Calculated properties

PBEsol run on monoclinic Fe2Co2Al7 (C2/m, no. 12) finished: longitudinal sound velocity v_l (polycrystalline) = 7.245 km s⁻¹, transverse wave speed c_T in a polycrystalline solid = 4.153 km s⁻¹, Debye temperature (elastic) = 585.7 K